{"formula": "FeCo2Ni", "sg": "No. 99", "case": "(110) surface plane, 5.2 Å film", "xc": "HISS", "calculated energy band gap [eV]": 0.00}
{"formula": "ordered Sr0.5Ca0.5Te2", "sg": "No. 125", "case": "(100) surface plane, 10.3 Å film", "xc": "HSE", "calculated energy band gap [eV]": 1.68}
{"formula": "Al2PN", "sg": "No. 123", "xc": "r²SCAN", "calculated energy band gap [eV]": 0.00}
{"formula": "Zr4CN", "sg": "No. 22", "xc": "SCAN", "calculated energy band gap [eV]": 0.00}
{"formula": "BeZn3S4", "sg": "No. 42", "xc": "M05", "calculated energy band gap [eV]": 4.86}
{"formula": "SrSb2", "sg": "No. 11", "xc": "GGA-PBEsol", "calculated energy band gap [eV]": 0.00}
{"formula": "LiTlCl4", "sg": "No. 12", "case": "two-dimensional crystal, 1 layer", "xc": "HISS", "calculated energy band gap [eV]": 4.16}
{"formula": "Fe4Co", "sg": "No. 69", "case": "(001) surface plane, 9.9 Å film", "xc": "HSEsol", "calculated energy band gap [eV]": 0.00}
{"formula": "PbSe (lead selenide)", "sg": "No. 194", "case": "(11-20) surface plane, 8.4 Å film", "experimental value": "bulk PbSe (cubic, Fm-3m): band gap = 0.28 eV (298 K)", "xc": "HSE", "calculated energy band gap [eV]": 1.25}
{"formula": "MnRh2Al", "sg": "Fm-3m", "case": "(110) surface, 8.4 Å film", "xc": "DFT-LDA", "calculated energy band gap [eV]": 0.00}
{"formula": "PbSnTe2", "sg": "No. 11", "xc": "SOGGA11", "remark": "doubtful: the gap is so narrow that the bands may be crossed or inverted", "calculated energy band gap [eV]": 0.07}
{"formula": "ordered In0.5Ga0.5P0.75As0.25", "sg": "No. 8", "case": "(010) surface plane, 4.0 Å film", "xc": "GGA-PBEsol", "calculated energy band gap [eV]": 1.84}